Computed values

formula; space group; method; result
PtAu2; R-3m, no. 166; r2SCAN; "bare Drude plasma energy 7.00 eV; minimum Drude plasma frequency over polarization directions 6.43 eV; lowest volume plasmon energy Ep 22.88 eV; plasmonic quality factor −ε1/ε2 at 633 nm 0.65; solar absorptance of an opaque sample 30 %; daylight transmittance of a 10 nm film 27 %"
ScAu4Si2; Cmmm, no. 65; r2SCAN; "bare Drude plasma energy 5.39 eV; minimum Drude plasma frequency over polarization directions 4.89 eV; lowest volume plasmon energy Ep 13.22 eV; plasmonic quality factor −ε1/ε2 at 633 nm 0.21; solar absorptance of an opaque sample 37 %; daylight transmittance of a 10 nm film 27 %"
Ca3Ni2In7; Cmmm, no. 65; r2SCAN; "bare Drude plasma energy 3.95 eV; minimum Drude plasma frequency over polarization directions 3.14 eV; lowest volume plasmon energy Ep 11.43 eV; plasmonic quality factor −ε1/ε2 at 633 nm 0.91; solar absorptance of an opaque sample 32 %; daylight transmittance of a 10 nm film 29 %"
LiPrGe2; Pnma, no. 62; r2SCAN; "bare Drude plasma energy 2.48 eV; minimum Drude plasma frequency over polarization directions 1.85 eV; lowest volume plasmon energy Ep 14.63 eV; solar absorptance of an opaque sample 53 %; daylight transmittance of a 10 nm film 27 %; spectral extent of optical hyperbolicity 0.00 eV"
CrZn8; I4/mmm; r2SCAN; "bare Drude plasma energy 6.96 eV; minimum Drude plasma frequency over polarization directions 6.51 eV; lowest volume plasmon energy Ep 13.05 eV; plasmonic quality factor −ε1/ε2 at 633 nm 0.69; solar absorptance of an opaque sample 26 %; daylight transmittance of a 10 nm film 16 %"
Ba2Mg3ZnSn4; P-4m2, no. 115; r2SCAN; "bare Drude plasma energy 4.30 eV; minimum Drude plasma frequency over polarization directions 0.72 eV; lowest volume plasmon energy Ep 11.15 eV; solar absorptance of an opaque sample 46 %; daylight transmittance of a 10 nm film 19 %; spectral extent of optical hyperbolicity 0.84 eV"
La2Cu4AuGa3; P-4m2, no. 115; r2SCAN; "bare Drude plasma energy 4.29 eV; minimum Drude plasma frequency over polarization directions 3.47 eV; lowest volume plasmon energy Ep 12.73 eV; plasmonic quality factor −ε1/ε2 at 633 nm 0.62; solar absorptance of an opaque sample 35 %; daylight transmittance of a 10 nm film 35 %"
ZrMn4Si2; P42/mnm; r2SCAN; "bare Drude plasma energy 2.42 eV; minimum Drude plasma frequency over polarization directions 2.31 eV; lowest volume plasmon energy Ep 18.02 eV; solar absorptance of an opaque sample 44 %; daylight transmittance of a 10 nm film 23 %; spectral extent of optical hyperbolicity 0.00 eV"
YIn; Cmcm, no. 63; r2SCAN; "bare Drude plasma energy 3.23 eV; minimum Drude plasma frequency over polarization directions 2.57 eV; lowest volume plasmon energy Ep 12.13 eV; plasmonic quality factor −ε1/ε2 at 633 nm 0.01; solar absorptance of an opaque sample 51 %; daylight transmittance of a 10 nm film 40 %"
Sc2Au2Al; P4/mbm; r2SCAN; "bare Drude plasma energy 4.20 eV; minimum Drude plasma frequency over polarization directions 3.22 eV; lowest volume plasmon energy Ep 12.64 eV; plasmonic quality factor −ε1/ε2 at 633 nm 0.21; solar absorptance of an opaque sample 38 %; daylight transmittance of a 10 nm film 27 %"
La5AgAu4; P4/mmm, no. 123; r2SCAN; "bare Drude plasma energy 5.10 eV; minimum Drude plasma frequency over polarization directions 4.64 eV; lowest volume plasmon energy Ep 10.44 eV; plasmonic quality factor −ε1/ε2 at 633 nm 0.25; solar absorptance of an opaque sample 38 %; daylight transmittance of a 10 nm film 34 %"
Au2Sb3; R-3m, no. 166; r2SCAN; "bare Drude plasma energy 8.80 eV; minimum Drude plasma frequency over polarization directions 8.64 eV; lowest volume plasmon energy Ep 10.46 eV; plasmonic quality factor −ε1/ε2 at 633 nm 1.3; solar absorptance of an opaque sample 14 %; daylight transmittance of a 10 nm film 13 %"
Ag2AuSb; I4/mmm, no. 139; r2SCAN; "bare Drude plasma energy 7.16 eV; minimum Drude plasma frequency over polarization directions 6.64 eV; lowest volume plasmon energy Ep 10.58 eV; plasmonic quality factor −ε1/ε2 at 633 nm 1.1; solar absorptance of an opaque sample 25 %; daylight transmittance of a 10 nm film 29 %"
BaMg3Al2; C2/m, no. 12; r2SCAN; "bare Drude plasma energy 3.40 eV; minimum Drude plasma frequency over polarization directions 2.48 eV; lowest volume plasmon energy Ep 10.57 eV; plasmonic quality factor −ε1/ε2 at 633 nm 0.15; solar absorptance of an opaque sample 38 %; daylight transmittance of a 10 nm film 20 %"
Y2ScRhGa3Ge2; Amm2; r2SCAN; "bare Drude plasma energy 2.82 eV; minimum Drude plasma frequency over polarization directions 2.64 eV; lowest volume plasmon energy Ep 15.28 eV; solar absorptance of an opaque sample 49 %; daylight transmittance of a 10 nm film 20 %; spectral extent of optical hyperbolicity 0.00 eV"
La2RuSn4; Amm2, no. 38; r2SCAN; "bare Drude plasma energy 2.76 eV; minimum Drude plasma frequency over polarization directions 1.87 eV; lowest volume plasmon energy Ep 12.85 eV; solar absorptance of an opaque sample 48 %; daylight transmittance of a 10 nm film 27 %; spectral extent of optical hyperbolicity 0.00 eV"
Ba2GeBi5; I4mm, no. 107; r²SCAN+rVV10; "bare Drude plasma energy 3.30 eV; minimum Drude plasma frequency over polarization directions 1.68 eV; lowest volume plasmon energy Ep 10.81 eV; plasmonic quality factor −ε1/ε2 at 633 nm 0.16; solar absorptance of an opaque sample 43 %; daylight transmittance of a 10 nm film 23 %"
Sc2Mg3Ag2Au; P-4m2, no. 115; r2SCAN; "bare Drude plasma energy 4.57 eV; minimum Drude plasma frequency over polarization directions 4.09 eV; lowest volume plasmon energy Ep 11.42 eV; plasmonic quality factor −ε1/ε2 at 633 nm 0.34; solar absorptance of an opaque sample 37 %; daylight transmittance of a 10 nm film 38 %"
Sr3Zn3Ge2; Cmcm, no. 63; r2SCAN; "bare Drude plasma energy 2.13 eV; minimum Drude plasma frequency over polarization directions 1.63 eV; lowest volume plasmon energy Ep 11.53 eV; solar absorptance of an opaque sample 52 %; daylight transmittance of a 10 nm film 29 %; spectral extent of optical hyperbolicity 0.00 eV"
Ca12Au6Al; Im-3, no. 204; r2SCAN; "bare Drude plasma energy 2.24 eV; lowest volume plasmon energy Ep 9.28 eV; plasmonic quality factor −ε1/ε2 at 633 nm 0.67; solar absorptance of an opaque sample 37 %; daylight transmittance of a 10 nm film 44 %; mean ε2 over 800–2500 nm (interband only, no Drude term) 37"
La2Zn3Ga4Al; P-4m2; r2SCAN; "bare Drude plasma energy 3.99 eV; minimum Drude plasma frequency over polarization directions 2.56 eV; lowest volume plasmon energy Ep 13.45 eV; solar absorptance of an opaque sample 40 %; daylight transmittance of a 10 nm film 17 %; spectral extent of optical hyperbolicity 0.00 eV"
BaAu4Bi4; P42/nmc; r²SCAN+rVV10; "bare Drude plasma energy 3.34 eV; minimum Drude plasma frequency over polarization directions 2.77 eV; lowest volume plasmon energy Ep 10.30 eV; plasmonic quality factor −ε1/ε2 at 633 nm 0.08; solar absorptance of an opaque sample 39 %; daylight transmittance of a 10 nm film 16 %"
V2BC; Cmcm, no. 63; r2SCAN; "bare Drude plasma energy 4.22 eV; minimum Drude plasma frequency over polarization directions 4.00 eV; lowest volume plasmon energy Ep 12.01 eV; plasmonic quality factor −ε1/ε2 at 633 nm 0.08; solar absorptance of an opaque sample 43 %; daylight transmittance of a 10 nm film 24 %"
Ti2Sn; I4/mmm, no. 139; r2SCAN; "bare Drude plasma energy 2.38 eV; lowest volume plasmon energy Ep 16.88 eV; solar absorptance of an opaque sample 45 %; daylight transmittance of a 10 nm film 24 %; mean ε2 over 800–2500 nm (interband only, no Drude term) 37"